Calculated properties

Si at the Σ11 (113)[1-10] symmetric tilt grain boundary in fcc Ir, one solute atom per 0.86 nm² by DFT (PBEsol) (remark: the same calculation in r2SCAN missed its lab check) => lowest segregation energy, referenced to a substitutional site in bulk Ir (negative values favour segregation) -0.54 eV